Simulation summary

Q: What does DFT (PBEsol) give for calcium hexafluoroplumbate(IV) (CaPbF6) (R-3) (remark: doubtful: it relaxed to a cell whose proportions differ from the given one's by over 8%)?
A: The static k value is 5.7.

Q: What does r2SCAN meta-GGA give for ordered Mg0.25Cd0.25Zn0.5S (I-42m) (ε = +1.5% along [110], all other strain components zero)?
A: The static k value is 8.3.

Task: estimate the DFT (PBEsol) result for NaCaCdInBr6 (R3).
Answer: static k value 11.0

Q: What does DFT (PBEsol) give for CuGaC4P3N (R3m) (remark: doubtful: it relaxed to a cell whose proportions differ from the given one's by over 8%)?
A: The static k value is 4.8.

Q: What does r2SCAN meta-GGA give for defect chalcopyrite CdAl2Te4?
A: The static k value is 9.6.

Q: What does r2SCAN meta-GGA give for ordered Cd0.25Zn0.75S (Amm2) (-1.6% (001) biaxial strain)?
A: The static k value is 8.7.

Task: estimate the r2SCAN meta-GGA result for BeCd3Se4 (P-43m).
Answer: static k value 9.8

Q: What does DFT (PBEsol) give for ordered Mg0.5Zn0.5S0.5Se0.5 (R3m) (ε_biax = +3% in the (10-10) plane, all other strains zero) (remark: doubtful)?
A: The static k value is 9.3.

Task: estimate the DFT-LDA result for magnesium thioaluminate (MgAl2S4) (P-42m).
Answer: static k value 7.5

Task: estimate the DFT (PBEsol) result for ordered In0.5Ga0.5BN2 (R3m) (remark: doubtful).
Answer: static k value 15.6

Q: What does DFT (PBEsol) give for Al3BP3As (Pmm2) (remark: doubtful)?
A: The static k value is 11.7.

Task: estimate the r2SCAN meta-GGA result for BaHfN2 (P4/nmm).
Answer: static k value 27.7

Task: estimate the r²SCAN+D3(BJ)-ATM result for CsYBiH (P3m1).
Answer: static k value 8.6

Q: What does DFT (PBEsol) give for PbTi4O9 (C2)?
A: The static k value is 29.5.

Q: What does r2SCAN meta-GGA give for BaPbBO3Br (P3)?
A: The static k value is 8.7.

Task: estimate the r2SCAN meta-GGA result for AuAlS2 (C2/c) (+0.75% (001) biaxial strain).
Answer: static k value 11.9

Task: estimate the r2SCAN meta-GGA result for CsMgAuS2 (Cmme).
Answer: static k value 9.2

Task: estimate the DFT (PBEsol) result for Mg2ZrSO3 (Cm).
Answer: static k value 17.7

Task: estimate the DFT (PBEsol) result for K3AlP2 (Ibam) (+0.8% (001) biaxial strain) (remark: doubtful).
Answer: static k value 11.4

Q: What does DFT (PBEsol) give for Ba4Tl3InBi2As2 (Cm) (remark: doubtful)?
A: The static k value is 19.7.

Task: estimate the r²SCAN+D3(BJ)-ATM result for SrGa4O7 (C2/c).
Answer: static k value 9.6

Q: What does r2SCAN meta-GGA give for MgGa2SiN4 (I-42m)?
A: The static k value is 9.0.

Task: estimate the DFT (PBEsol) result for Cs2NaRhF6 (Fm-3m).
Answer: static k value 6.8

Task: estimate the DFT (PBEsol) result for CaCdAsH (P63mc) (+0.5% uniaxial strain along [11-20]) (remark: doubtful).
Answer: static k value 16.6

Task: estimate the DFT (PBEsol) result for Ca4N2Se (Cmcm) (remark: doubtful).
Answer: static k value 24.7

Q: What does DFT (PBEsol) give for ordered In0.2Ga0.4Al0.4N (Cm)?
A: The static k value is 10.3.

Task: estimate the r²SCAN+D3(BJ)-ATM result for Ba2SrCl6 (P-62m) (+1.5% shear strain between [1-100] and [0001]).
Answer: static k value 9.2

Task: estimate the DFT (PBEsol) result for Ca2MgSe3 (Cc).
Answer: static k value 6.8

Task: estimate the r2SCAN meta-GGA result for cadmium metaborate (CdB2O4) (Cccm) (ε = +1.6% along [100], all other strain components zero).
Answer: static k value 10.6

Q: What does DFT (PBEsol) give for molybdic anhydride (MoO3) (P63) (ε_biax = +2.4% in the (10-10) plane, all other strains zero)?
A: The static k value is 15.5.
In experiments on unstrained MoO3 (Pnma), the static permittivity is 18 (298 K, at 1-40 kHz).

Task: estimate the r2SCAN meta-GGA result for HfZr2PbO8 (I-42m) (under 2.5 GPa).
Answer: static k value 62.4

Q: What does r2SCAN meta-GGA give for La3LuN2Se2F2 (Cm)?
A: The static k value is 17.7.